Calculated properties

formula	symmetry	theory	remark	total magnetic moment per atom [μB/atom]
In2MoO6	#150	DFT (r2SCAN)	-	0.00
Bi6UO12	R-3	DFT (r2SCAN)	-	0.00
AuSi29N40	#1	DFT (r2SCAN)	the magnetic order is undecided	0.01
Y3Zr2N4	#164	r2SCAN+D4	-	0.00
GdRu4Sn4Sb2	#121	DFT (r2SCAN)	the magnetic order is undecided	0.00
CsSnS3	#2	r2SCAN+rVV10	-	0.00
ScPdSn	#62	DFT (r2SCAN)	-	0.00
spinel MgRh2O4	#227	DFT (r2SCAN)	-	0.00
InGa2AlO6	Cm	hybrid DFT (HSE06)	-	0.00
Pb2Ti3O8	C2/m	r2SCAN+rVV10	-	0.00
Pr2Tb3Si4	Pnma	DFT (r2SCAN)	4f moments left out	0.15
CaCoO2	#63	DFT (r2SCAN)	the magnetic order is undecided	0.00